[HSE] α-quartz O₂Si, B on the Si site neighboring the Cu interstitial (B_{Si}–Cuᵢ), total magnetization (μB): 0 for q = 0, 1 for q = -1 (remark: one charge is never the lowest (negative U); such energies were too low in their lab check): vertical photoionization energy (electron release from charge -1) = 3.64 eV, vertical emission energy if radiative (hole capture at charge -1) = 4.18 eV
[DD-r2SCAN] anatase O₂Ti, Fe on the Ti site (Fe_{Ti}), total magnetization (μB): 5 for q = -1, 4 for q = -2 (remark: such values missed their lab check): vertical photoionization energy (electron release from charge -2) = 0.70 eV
[HSE] α-Al₂O₃ (R-3c), As on the Al site (As_{Al}), net spin moment: 1 μB for charge -3, 0 μB for charge -4, metastable defect configuration for charge -4 (remark: one charge is never the lowest (negative U); an unsure charge correction; such energies were too low in their lab check): vertical photoionization energy (electron release from charge -4) = 2.49 eV, vertical emission energy if radiative (hole capture at charge -4) = 5.62 eV
[r²SCAN] ordered Hf₀.₅Zr₀.₅O₂ (Pc), Rh on the Hf site (Rh_{Hf}), net spin moment: 1 μB for charge -2, 0 μB for charge -3, metastable defect configuration for charge -3 (remark: a lower electronic state was found; such energies were too low in their lab check): vertical photoionization energy (electron release from charge -3) = 1.98 eV
[DD-r2SCAN] m-O₂Zr, Ga on the Zr site (Ga_{Zr}), total magnetization (μB): 3 for q = +2, 2 for q = +1 (remark: the same atoms are lower as another defect; the host also self-traps holes; such values missed their lab check): vertical photoionization energy (hole release from charge +2) = 1.96 eV
[HISS] monoclinic HfO2 (P21/c), Ba on Hf's site next to Ta on Hf's site, net spin 0 μB at charge +1 and 1 μB at charge 0 (remark: a lower electronic state was found; one charge is never the lowest (negative U); the host also self-traps holes; such values missed their lab check): vertical photoionization energy (hole release from charge +1) = 6.47 eV